DFT results

When the O(i)^0 defect in ordered Ga0.5Al0.5N in P3m1, no. 156 (simulation box of 48 atoms) is calculated with PBE, the largest host-atom relaxation distance is 0.542 Å.
We ran PBEsol on the Sr(i)^0 defect in alpha-NaFeO2-type SrHfN2 in R-3m, no. 166 (simulation box of 28 atoms) and found that its largest host-atom relaxation distance is 0.519 Å.
We ran PBEsol on a neutral C interstitial in stishovite (SiO2) in P42/mnm (24-atom cell) and found that its largest host-atom relaxation distance is 0.792 Å.
When the Ge(i)^0 defect in PbGeSi14 in P-42m, no. 111 (simulation box of 32 atoms) is calculated with PBEsol, the largest host-atom relaxation distance is 1.131 Å.
When the O(i)^0 defect in face-centered cubic Ir (simulation box of 27 atoms) is calculated with PBEsol, the largest host-atom relaxation distance is 0.236 Å.
We ran PBE+D3(BJ) on the Cl(i)^0 defect in Mg3FCl5 in P3m1, no. 156 (simulation box of 36 atoms) and found that its largest host-atom relaxation distance is 2.231 Å.
When the Cl(i)^0 defect in TlCl in Fm-3m, no. 225 (simulation box of 32 atoms) is calculated with PBE, the largest host-atom relaxation distance is 0.580 Å.
When the Cu(i)^0 defect in ordered In0.6Al0.4P in Imm2, no. 44 (simulation box of 30 atoms) is calculated with PBEsol, the largest host-atom relaxation distance is 0.112 Å.
We ran PBEsol on a neutral H interstitial in w-BN in P63mc (36-atom cell) and found that its largest host-atom relaxation distance is 0.400 Å.
We ran r2SCAN on a neutral Se interstitial in SnGeSSe in R3m (28-atom cell) and found that its largest host-atom relaxation distance is 1.023 Å.
We ran r2SCAN on the O(i)^0 defect in B4 MgO (simulation box of 48 atoms) and found that its largest host-atom relaxation distance is 0.751 Å.
We ran r2SCAN on the H(i)^0 defect in MoAl5 in P6322, no. 182 (simulation box of 36 atoms) and found that its largest host-atom relaxation distance is 0.081 Å.
When a neutral Na interstitial in NaNO2 in Imm2 (32-atom cell) is calculated with r2SCAN, the largest host-atom relaxation distance is 0.386 Å.
We ran PBE on the Cu(i)^0 defect in Ba2HfO4 in I4/mmm, no. 139 (simulation box of 35 atoms) and found that its largest host-atom relaxation distance is 0.497 Å.
We ran r2SCAN+rVV10 on the F(i)^0 defect in ordered W0.5Mo0.5Te1.25S0.25Se0.5 in Cm, no. 8 (simulation box of 24 atoms) and found that its largest host-atom relaxation distance is 0.112 Å.
When the F(i)^0 defect in Si2CGe in P-4m2, no. 115 (simulation box of 32 atoms) is calculated with PBEsol, the largest host-atom relaxation distance is 0.087 Å.
When the Na(i)^0 defect in NaS in P31m, no. 157 (simulation box of 36 atoms) is calculated with PBE, the largest host-atom relaxation distance is 0.345 Å.
We ran PBE on the H(i)^0 defect in KYPt2P2 in Pmm2, no. 25 (simulation box of 24 atoms) and found that its largest host-atom relaxation distance is 0.239 Å.
When the C(i)^0 defect in cubic Laves phase HfMo2 (simulation box of 24 atoms) is calculated with PBEsol, the largest host-atom relaxation distance is 0.528 Å.
When the Cu(i)^0 defect in Cd2HgZn3Te6 in P3m1, no. 156 (simulation box of 36 atoms) is calculated with PBEsol, the largest host-atom relaxation distance is 0.172 Å.
When the S(i)^0 defect in LiSbTi2S6 in R3, no. 146 (simulation box of 30 atoms) is calculated with PBE, the largest host-atom relaxation distance is 0.634 Å.
We ran PBEsol on the H(i)^0 defect in alpha-quartz GeO2 (simulation box of 27 atoms) and found that its largest host-atom relaxation distance is 0.368 Å.
When the Va(O)^0 defect (site 3 of 4) in ordered HfSn0.25Ge0.25Si0.5O4 in P-4m2, no. 115 (simulation box of 24 atoms) is calculated with PBE, the largest host-atom relaxation distance is 0.493 Å.
We ran PBE+D3(BJ) on the In(i)^0 defect in In3Ga9Te2SeS9 in P31m, no. 157 (simulation box of 24 atoms) and found that its largest host-atom relaxation distance is 0.442 Å.
We ran r2SCAN on the Ta(i)^0 defect in bcc Ta (simulation box of 32 atoms) and found that its largest host-atom relaxation distance is 0.595 Å.
We ran r2SCAN on a neutral Na interstitial in Na4SeSO8 in F222 (28-atom cell) and found that its largest host-atom relaxation distance is 0.424 Å.
When the Si(i)^0 defect in ordered Ge0.125Si0.875 in Amm2, no. 38 (simulation box of 32 atoms) is calculated with PBE, the largest host-atom relaxation distance is 0.144 Å.
We ran PBEsol on the Br(i)^0 defect in Ca2NBr in R-3m, no. 166 (biaxial ε∥ = +2.25%, (0001) plane in the ordered lattice's basis, cell size 28 atoms) and found that its largest host-atom relaxation distance is 0.503 Å.
When the Se(i)^0 defect in ordered Zr0.5Ti0.5Se2 in P2/m, no. 10 (simulation box of 24 atoms) is calculated with PBE+D3(BJ), the largest host-atom relaxation distance is 0.283 Å.
When the Tl(i)^0 defect in corundum-type Tl2O3 (simulation box of 30 atoms) is calculated with PBE, the largest host-atom relaxation distance is 2.404 Å.
We ran PBEsol on the Va(O)^0 defect (site 3 of 4) in ordered Hf0.75Zr0.25O2 in P-4m2, no. 115 (simulation box of 48 atoms) and found that its largest host-atom relaxation distance is 0.079 Å.
We ran PBEsol on a neutral H interstitial in Be4ReGa in F-43m (24-atom cell) and found that its largest host-atom relaxation distance is 0.151 Å.